WC predicts that Zn4TeSe3 (Pm-3m) has a density of states N(E) averaged over approximately EF ± 0.2 eV of 0.392 states/eV per atom.